First-principles data

compound & space group & case & functional & result \\
\hline
bixbyite In2O3 & Ia-3 & Ag on In's site, charge -1, spin 1/2, on the In site with 6 O at a mean 2.19 Å, about C2 symmetry, nucleus: In with 6 O at 2.13 to 2.25 Å, 3.43 Å from the atom with the most spin, mean of 2 alike & PBEsol on HSE06 geometries & quadrupole coupling eQVzz/h of ¹¹⁵In 154 MHz; net spin on the atom (in its Voronoi cell) 0.000 electrons \\
IGZO & No. 10 & Re atom occupying a Ga lattice site ($\mathrm{Re_{Ga}}$), Ga and Zn ordered in rows, charge +2, spin 1, about Cs symmetry, nucleus: In with 6 O at 2.15 to 2.31 Å, 3.69 Å from the atom with the most spin & DD-PBE0 on HSE06 geometries & quadrupole coupling eQVzz/h of ¹¹⁵In 219 MHz; net spin on the atom (in its Voronoi cell) 0.005 electrons \\
rutile stannic oxide & - & complex formed by an In atom occupying a Sn lattice site and an In atom occupying a Sn lattice site ($\mathrm{In_{Sn}}$–$\mathrm{In_{Sn}}$), charge 0, spin 1, about Cs symmetry, nucleus: In with 6 O at 2.07 to 2.30 Å, part of the defect, 2.25 Å from the atom with the most spin & HSE06 & quadrupole coupling eQVzz/h of ¹¹⁵In 214 MHz; field-gradient asymmetry η 0.14; net spin on the atom (in its Voronoi cell) -0.009 electrons; net s spin on the atom (in its PAW sphere) -0.005 electrons; net p spin on the atom (in its PAW sphere) -0.008 electrons; net d spin on the atom (in its PAW sphere) -0.002 electrons \\
monoclinic gallium(III) oxide & - & complex formed by an In atom occupying a Ga lattice site and a Li atom occupying a Ga lattice site ($\mathrm{In_{Ga}}$–$\mathrm{Li_{Ga}}$), charge -1, spin 1/2, on the Ga site with 4 O at a mean 1.84 Å and the Ga site with 6 O at a mean 2.00 Å, about C1 symmetry, nucleus: In with 6 O at 2.06 to 2.21 Å, part of the defect, 2.17 Å from the atom with the most spin & r2SCAN on HSE06 geometries & quadrupole coupling eQVzz/h of ¹¹⁵In 151 MHz; net spin on the atom (in its Voronoi cell) -0.005 electrons \\